MnZn2CoSe4 (P-42m), -0.75% uniaxial strain along [001] by hybrid DFT (HSE06) -> net spin moment 1.0 μB/atom